DFT results

DFT (PBEsol) predicts that β-Li3TaO4 (uniaxially strained by -1% along [100]) has a CBM effective mass of 1.52 m_0.